Computed values

The (100) surface of GaAl (space group Aem2) (18.3 Å film) was studied in GGA-PBE (remark: doubtful), where its density of states within about 0.2 eV of the Fermi level equals 0.198 states/eV per atom.
Ta3Ge5Si(001) (space group C2) (t_film = 13.5 Å) was studied in GGA-PBEsol, where its density of states within about 0.2 eV of the Fermi level equals 0.543 states/eV per atom.
An ultrathin sheet of Pt2STe (space group R3m) (3 ML) was studied in LDA, where its density of states within about 0.2 eV of the Fermi level equals 0.518 states/eV per atom.
The (11-20) surface of Ti2Co2NiSi4 (space group P3m1) (7.5 Å film) was studied in GGA-PBE, where its density of states within about 0.2 eV of the Fermi level equals 0.729 states/eV per atom.
PtAg3(111) (space group Pm-3m) (t_film = 9.3 Å) was studied in GGA-PBEsol, where its density of states within about 0.2 eV of the Fermi level equals 0.281 states/eV per atom.
HfTiN(100) (space group Pmn21) (t_film = 7.9 Å) was studied in GGA-PBE, where its density of states within about 0.2 eV of the Fermi level equals 0.845 states/eV per atom.
Within r2SCAN+rVV10, MoPt2-type VNi2(001) (t_film = 15.0 Å) is found to have a density of states within about 0.2 eV of the Fermi level of 1.056 states/eV per atom.
Within GGA-PBE, TiPdSi2 (space group Pmn21) is found to have a density of states within about 0.2 eV of the Fermi level of 0.419 states/eV per atom.
Ca2N(11-20) (space group R-3m) (t_film = 5.3 Å) was studied in LDA, where its density of states within about 0.2 eV of the Fermi level equals 0.642 states/eV per atom.
MoCoNiCu(100) (space group I-4m2) (t_film = 7.2 Å) was studied in GGA-PBE, where its density of states within about 0.2 eV of the Fermi level equals 1.035 states/eV per atom.
Within GGA-PBE, the (110) surface of ScTaGe4 (space group F222) (8.9 Å film) is found to have a density of states within about 0.2 eV of the Fermi level of 0.505 states/eV per atom.
Mn3Fe4 (space group R-3m) was studied in GGA-PBEsol, where its density of states within about 0.2 eV of the Fermi level equals 1.073 states/eV per atom, its spin polarisation near the Fermi level equals 43.11 % and its largest spin moment on one atom equals 2.122 μB.
Within vdW-DF-C09, the (100) surface of VSnO4 (space group Cmmm) (9.7 Å film) is found to have a density of states within about 0.2 eV of the Fermi level of 0.194 states/eV per atom, a spin polarisation near the Fermi level of 99.66 % and a largest spin moment on one atom of 1.085 μB.
Within LDA, a (010)-cut slab of Ag2InSn (around 10 Å in thickness, indices relative to the ordered structure's axes, outermost In exchanged for Au) (remark: doubtful) is found to have a density of states within about 0.2 eV of the Fermi level of 0.278 states/eV per atom.
A (110)-cut slab of HfZrZn (around 9 angstroms thick, outermost zinc swapped out for magnesium) was studied in GGA-PBEsol, where its density of states within about 0.2 eV of the Fermi level equals 1.045 states/eV per atom.
CoNiSi4(101) (space group P4/mmm) (t_film = 9.2 Å) was studied in GGA-PBEsol, where its density of states within about 0.2 eV of the Fermi level equals 0.218 states/eV per atom.
An ultrathin sheet of WMoTe4 (space group Pm) (2 ML) was studied in GGA-PBEsol, where its density of states within about 0.2 eV of the Fermi level equals 0.221 states/eV per atom.
A (110)-cut slab of PtFe (around 8 angstroms thick, outermost iron swapped out for ruthenium) was studied in WC, where its density of states within about 0.2 eV of the Fermi level equals 1.468 states/eV per atom, its spin polarisation near the Fermi level equals 17.24 % and its largest spin moment on one atom equals 2.855 μB.
Within WC, a (111)-cut slab of NiAg3 (approximately 9 Å thick) (remark: doubtful) is found to have a density of states within about 0.2 eV of the Fermi level of 0.532 states/eV per atom.
Within GGA-PBE, AgTe2Se (space group I4/mmm) is found to have a density of states within about 0.2 eV of the Fermi level of 0.388 states/eV per atom and a mean Fermi velocity of 8.942 10⁵ m/s.
Ag3O4(010) (space group P21/c) (t_film = 9.2 Å) was studied in GGA-PBE, where its density of states within about 0.2 eV of the Fermi level equals 0.600 states/eV per atom.
Within GGA-PBE, the (110) surface of LiPdGa2 (space group Fm-3m) (4.4 Å film) is found to have a density of states within about 0.2 eV of the Fermi level of 0.348 states/eV per atom.
A (010) film of WGeSi (about 8 Å thick ({001} on the underlying tetragonal axes)) was studied in GGA-PBEsol, where its density of states within about 0.2 eV of the Fermi level equals 0.631 states/eV per atom.
rhombohedral Bi(0001) (space group R-3m) (t_film = 15.3 Å) was studied in LDA (remark: doubtful), where its density of states within about 0.2 eV of the Fermi level equals 0.136 states/eV per atom.
Within r²SCAN, Ti3CoPd2Ge3(110) (space group Amm2) (t_film = 3.5 Å) is found to have a density of states within about 0.2 eV of the Fermi level of 0.835 states/eV per atom.
Within PBE+rVV10L, an ultrathin sheet of tetragonal FeS (2 ML) (remark: doubtful) is found to have a density of states within about 0.2 eV of the Fermi level of 0.529 states/eV per atom.
Ni2SiGe (space group Pmc21) was studied in r²SCAN, where its density of states within about 0.2 eV of the Fermi level equals 0.242 states/eV per atom.
Within GGA-PBEsol, AgInTe2 (space group R-3m) is found to have a density of states within about 0.2 eV of the Fermi level of 0.536 states/eV per atom and a mean Fermi velocity of 6.517 10⁵ m/s.
Fe2CoNi(110) (space group P4/mmm) (t_film = 8.1 Å) was studied in AM05 (remark: doubtful: the cells may differ in a second way, such as a distortion that only some of them made, so their differences needn't come from the stated change), where its density of states within about 0.2 eV of the Fermi level equals 0.832 states/eV per atom, its spin polarisation near the Fermi level equals -62.01 % and its largest spin moment on one atom equals 2.945 μB.
TaNi2 (space group I4/mmm) was studied in WC, where its density of states within about 0.2 eV of the Fermi level equals 0.453 states/eV per atom and its mean Fermi velocity equals 4.075 10⁵ m/s.
NaTl(001) (space group Fd-3m) (t_film = 17.3 Å) was studied in r2SCAN+SOC (remark: doubtful), where its density of states within about 0.2 eV of the Fermi level equals 0.362 states/eV per atom.
Within GGA-PBEsol, HfWO4(010) (space group Cmmm) (t_film = 10.4 Å) is found to have a density of states within about 0.2 eV of the Fermi level of 0.662 states/eV per atom.